First-principles data

Zr2Ru3Ni (R-3m) by rVV10 → calculated band gap 0.0 eV
CrRh2Te4 (C2/m), (100) plane strained biaxially by -3%, remaining dimensions unchanged by SevenNet-0 (machine-learned potential) → strain energy per atom 12.61 meV per atom, mean biaxial stress (tension positive) -2.763 GPa
Co4Pd3Ni3 (P3m1) by hybrid DFT (HSE06) → calculated band gap 0.0 eV
wurtzstannite Cu2Se4SiZn, biaxial ε_∥ = +2%, (010) plane by PBEsol+D3 → calculated direct gap E_g,dir 0.337 eV; vs observed: unstrained Cu2Se4SiZn (wurtz-stannite, Pmn21): smallest direct gap = 2.35 eV (300 K)
La2Ni4CuSi3 (P-4m2), -1.5% biaxial strain in the (110) plane by MS1 → volume 16 Å³/atom
AgGa (Pm-3m) by hybrid DFT (HSE06) (remark: doubtful: it includes the strain energy of another functional's geometry) → E_f 0.1 eV atom⁻¹
Al8Pb (I4/mmm), on the lattice of Al8Ge by DFT (LDA) → density of states within about 0.2 eV of the Fermi energy 0.406 states/eV per atom
BaGe2Ni (Cmcm) by HISS → density of states within about 0.2 eV of the Fermi energy 0.392 states/eV per atom
BiO5RbSr2 (Immm) by DFT (r2SCAN) → E_f -2.1 eV atom⁻¹
Mn5Ni7 (Cmmm) by DFT-PBEsol (remark: doubtful) → magnetic moment per atom 0.5 μB/atom
MnNi2InN (P4/mmm) by MACE-MPA-0 (machine-learned potential) → volume 12 Å³/atom
In2Al4PSb5 (P3m1) by hybrid DFT (HSE06) → calculated direct gap E_g,dir 0.269 eV, median optical excitation energy 4.011 eV
In6TeSe2S3 (P3m1), -2% uniaxial strain along [11-20] by r²SCAN+D3(BJ) → volume 29 Å³/atom
Co2RuTa (I4/mmm), biaxial ε_∥ = -1.6%, (001) plane by DFT (r2SCAN) → lattice parameter along the a axis 3.647 Å, length of lattice vector c 7.521 Å, crystallographic density D_x 13.27 g/cm3, ⟨d_NN⟩ 2.579 Å, shortest Ru–neighbor distance in the first coordination shell 2.579 Å, distance from ruthenium to the furthest atom in its first coordination sphere 2.619 Å
Ba2HgIrN (P4/mmm) by DFT (LDA) → E_f -0.7 eV atom⁻¹
MgO3Ti (R-3c) by DFT (r2SCAN) → hole effective mass m_h* harmonically averaged over directions 0.670 mₑ, median optical excitation energy 6.197 eV